Calculated properties

crystal & symmetry & case & theory & remark & result \\
\hline
rhombohedral lithium metaniobate (LiNbO3) & R3c & (01-12)-oriented surface, relaxed 18.7 Å LiNbO3-type slab, 1×1 surface unit cell, cut between layers 0.98 Å apart to expose lithium on one face and oxygen on the opposite face & r2SCAN meta-GGA & may depend on the slab's thickness; may be a surface state & ionization potential of the Li-terminated surface 5.68 eV; ionization potential of the O-terminated surface 6.52 eV \\
MgO & Fm-3m & (210) surface, 15.9 Å slab, cut between atomic planes 0.94 Å apart, with Mg and O outermost on both sides, reconstructed in a cell of 4.20 × 9.38 Å & r2SCAN meta-GGA & may be a surface state & energy to raise an electron from the highest filled state to the vacuum level 5.53 eV \\
cubic elemental silicon (Si) & Fd-3m & cleavage through a sheet of Bi on Si sites in the (100) plane, bismuth sheet concentration 1.69/nm², equivalent to 1 in every 4 primitive planar cells, neutral supercell, split at an interlayer distance of 1.36 Å and then relaxed, Bi on the exposed face & r2SCAN meta-GGA & may be a surface state & ionisation potential of the surface with Bi (vacuum level minus highest occupied level) 4.73 eV \\